| Crystal | Case | Method | Remark | Result |
|---|---|---|---|---|
| trigonal SrSb2O6(10-11) covered by FeB-type ZrGe(010) | - | r2SCAN+rVV10 with HSE06 band edges | this method failed a lab check: a barrier's change between two metals on one substrate | φBn 0.35 eV; φBp 4.51 eV |
| Pt3Ta deposited on SiO2 | - | r2SCAN | a learned potential made the glass | eWF 4.768 eV; work function of the separated electrode 4.919 eV; rigid work of separation 0.660 J/m2 |
| TaB2 contact on H-terminated diamond(001) | - | r2SCAN with HSE06 band edges | this method failed its lab check | φBn 4.94 eV; φBp 0.35 eV |
| rhombohedral Sb(0001) grown on hexagonal LaZn5(10-10) | - | r2SCAN+rVV10 | - | interface separation energy 1.49 J/m2; shortest nearest-neighbor distance across the interface 2.50 Å; ΔΦ (Sb relative to LaZn5) -0.04 eV |
| cubic MgAl2O4(100) grown on fcc Ag(100) | - | r2SCAN+rVV10 | this method missed its lab check | out-of-plane static εr of the film 7.97 |
| VFe contact on 6H-SiC(0001) | - | r2SCAN with HSE06 band edges | this method failed its lab check | φBn 1.27 eV; φBp 1.64 eV |
| substitutional Sn impurity (Ge or Si site) at the Ge-on-Si(111) interface | 1.95×10¹⁴ per cm² | r2SCAN | - | site energy w.r.t. the main interface site (substitutional, bulk-like Ge) 0.09 eV |
| AuCu3 contact on CdSe(10-10) | - | r2SCAN with HSE06 band edges | this method failed its lab check | φBn 0.09 eV; φBp 1.33 eV |
| Pd(001) on LaAlO3(11−20) (rhombohedral perovskite structure) | - | r2SCAN+rVV10 with HSE06 band edges | - | φBn 2.20 eV |
| BiHf deposited on SiO2 | - | r2SCAN with HSE06 band edges | a learned potential made the glass; doubtful | φBp 5.073 eV |
| C49-TiSi2(010)/Si0.5Ge0.5(001) interface with Al substituted for Ge or Si | 1.62×10¹⁴ per cm² | HSE06 | a nearly equal site gives another shift; an idealized interface; the same calculation in r2SCAN failed its lab check | ΔE_seg (Si0.5Ge0.5 bulk → interface) -1.07 eV; impurity segregation energy at the interface with respect to the C49-TiSi2 bulk -0.28 eV; ΔE_part = E_bulk(C49-TiSi2) − E_bulk(Si0.5Ge0.5) -0.79 eV; ΔΦBn (doped − undoped) 0.29 eV |
| Pm-3m CsPbCl3(110) on Pnma GeSe(001) | - | r2SCAN+rVV10 with HSE06 band edges | - | valence band offset of CsPbCl3 with respect to GeSe -0.74 eV |